First-principles data

Compound; Space group; Theory; Remark; Result
trigonal C2CsKPd; P3m1; r2SCAN meta-GGA; -; magnetic moment per atom 0.00 μB/atom
cubic antiperovskite AsCa3N; -; r2SCAN meta-GGA; without LO-TO splitting; maximum zone-center phonon frequency (no LO-TO splitting) 368 cm^-1
trigonal Cd2In2Mg4Te; P-3m1; r2SCAN meta-GGA; -; enthalpy of formation -0.09 eV per atom
orthorhombic I4Nb10O23; Cmm2; a switching path (energies and Berry phases in r2SCAN+rVV10); -; intrinsic ferroelectric switching field E_sw 3.4 MV/cm
tetragonal Cd2Mg6Sr; P4/mmm; r2SCAN meta-GGA; -; V/N 25.1 Å³/atom
triclinic NScSe5Ta2; P-1; HSE06 hybrid DFT; -; calculated bandgap 0.00 eV
SrAl4S7; P63; time-dependent r2SCAN; -; energy of the dominant peak in the electron energy-loss spectrum from time-dependent DFT 17.8 eV
hexagonal Al4Ga2Mg3; P-62m; PBEsol with the coupling to phonons; -; Sommerfeld constant γ 9.05 mJ/(mol K²)